Calculated properties

| Crystal | Space group | Case | Method | Remark | ²⁹Si isotropic hyperfine coupling constant [MHz] | Anisotropic ²⁹Si hyperfine constant b (A∥ = a + 2b) [MHz] |
|---|---|---|---|---|---|---|
| diamond cubic silicon | Fd-3m, No. 227 | Al at a substitutional site complexed with B at a substitutional site, charge -1, spin 1/2, about C3v symmetry, nucleus: Si with 4 Si at 2.36 to 2.37 Å, 6.11 Å from the atom with the most spin, mean of 3 alike | HSE06 hybrid DFT | probably depends on the cell's size; the isotropic part lacks core polarization | -3.56 | -2.83 |